Crystal	Symmetry	System	Functional	Remark	Result
Sc2In3YSb6	P3m1	-	DFT-r2SCAN	-	volume per atom 27.9 Å3/atom
A15 Nb3Si	Pm-3n	-	vdW-DF2	-	mean density of states in a window of roughly ±0.2 eV centred on E_F 1.376 states/eV per atom
CHF3	P63	at 8 gigapascals	HSE06+D3	-	crystal density 2.674 g/cm^3; mean nearest-neighbour distance 1.233 angstrom; first-shell ⟨d⟩ at the F site 1.337 angstrom
Fe3Pt12Al	P4/mmm	biaxially strained by +2.25% in the (001) plane	DFT-PBEsol	-	computed energy gap 0.00 eV
Hf4MoN4	I4/m	-	DFT-PBEsol	without LO-TO splitting	highest-frequency Γ mode without LO–TO splitting 613 1/cm
Ca2Sr2SiGe	P-4m2	at 1.5 gigapascals	TM	-	volume per atom 31.9 Å3/atom
Fe2CoNiGe8	Immm	-	OFR2	-	computed energy gap 0.00 eV
tristrontium aluminate	I4/mmm	biaxially strained by -2.4% in the (100) plane	PBEsol+D3(BJ)	-	m_h* (harmonic average over directions) 1.049 m_e